1. an adlayer of CH3C on Si-terminated Mo3Si(110), 1.35 nm² cell: rev-vdW-DF2 work function (9.6 per nm²) 3.60 eV, mean Bader charge per adsorbate (9.6 per nm²) -1.19 e, work function (10.3 per nm²) 3.68 eV, mean Bader charge per adsorbate (10.3 per nm²) -1.15 e, work function (11.8 per nm²) 3.56 eV, mean Bader charge per adsorbate (11.8 per nm²) -1.17 e
2. Ta2V3Si (P63/mmc), r2SCAN structure: PBEsol + Boltzmann transport with a constant mean free path (remark: the same calculation in r2SCAN missed its lab check) apparent carrier density from the size of the mean Hall coefficient at 295 K 5.71 ×10²² cm⁻³, Hall mobility at 295 K per nm of mean free path 0.927 cm²/(V s)
3. F-43m 3C-SiC with As impurities filling 6.25% of the C sites (N_As = 3.0×10²¹ cm⁻³), regularly spaced neutral dopants, constrained to the pristine r2SCAN cell, no SO coupling: TASK on r²SCAN geometries (remark: the same calculation in HSE06 missed its lab check) computed change in the band gap (undoped host with as many electrons in jellium) -0.087 eV, optical effective mass (undoped host with as many electrons in jellium) 0.382 m_e, unscreened plasma energy (undoped host with as many electrons in jellium) 3.30 eV
4. bare tungsten(110), tetrakis(tert-butoxo)hafnium adsorbed on a full inhibitor layer of (dimethylamino)trimethylsilane (bound by SiMe3(NMe2) → SiC5H14N* + ½ H2; 2.0 per nm²), in-plane cell area 1.48 nm²: optB88-vdW//r²SCAN+rVV10 (remark: not checked against measurements) molecular adsorption energy (negative if bound) -1.08 eV
5. the reaction Al(CH3)3Cl* + MoO2Cl* → Al(CH3)2Cl* + MoO2(CH3)Cl* on Mo(321): RPBE//rev-vdW-DF2 (remark: this method puts whole depositions too far uphill) reaction energy (each species adsorbed separately) -0.60 eV
6. gas-phase reaction CH3CH2OH + cyclo[OSiH2OSiH2OSiH2] → CH3CH2OSiH2OSiH2OSiH2OH, second reactant: a molecular model of a siloxane ring of three Si; surface modeled: silica: PW6B95-D3(BJ)//ωB97X-D3(BJ) (remark: not checked against measurements) activation enthalpy at 298 K (from separated reactants, singlet path) 82.3 kJ/mol
7. bare Ru(0001), reaction Ru(tmm)(CO)3 → C7H5O3Ru* + H* (by C-H scission; Ru(tmm)(CO)3 = tricarbonyl(trimethylenemethane)ruthenium) at a full inhibitor layer of hexanethiol (bound by HexSH → C6H13S* + ½ H2; 5.7 per nm²), less one molecule per cell,, 1.57 nm² cell, gas at 10 Pa: transition-state theory on rev-vdW-DF2//r²SCAN+rVV10 (remark: not checked against measurements; with estimated vibrations) log10 of the rate constant of the reaction from the adsorbed state in s⁻¹ (250 °C) -1.1
8. hydroxylated monoclinic ZrO2(-111), with 4.5 bridging OH per nm², MoCl5 adsorbed on a full inhibitor layer of (dimethylamino)trimethylsilane (bound by SiMe3(NMe2) + H* → SiC3H9* + C2H7N; 3.0 per nm²), less one molecule per cell,, 1.33 nm² cell: r²SCAN+rVV10 (remark: not checked against measurements; includes a rearrangement of the surface) molecular adsorption energy (negative if bound) -1.95 eV